Computed values

| compound | system | functional | remark | mean phonon-defect scattering rate from the mass change alone (0.5 THz) [ns⁻¹] | mean phonon-defect scattering rate from the mass change alone (1 THz) [ns⁻¹] | mean phonon-defect scattering rate from the mass change alone (1.5 THz) [ns⁻¹] | mean phonon-defect scattering rate from the mass change alone (2 THz) [ns⁻¹] | mean phonon-defect scattering rate from the mass change alone (3 THz) [ns⁻¹] | mean phonon-defect scattering rate from the mass change alone (4 THz) [ns⁻¹] |
|---|---|---|---|---|---|---|---|---|---|
| bixbyite indium oxide | point defect Cr_In, In site with C2 symmetry, neutral charge state, 3 unpaired electrons, defect concentration 1×10²⁰ cm⁻³ | HSE06 (partly with r2SCAN force constants) + T-matrix and Boltzmann transport | the same calculation in r2SCAN missed its lab check; leaves out scattering by the defect's spin or reorientation | 0.0043 | 0.066 | 0.33 | 1.0 | 5.8 | 23 |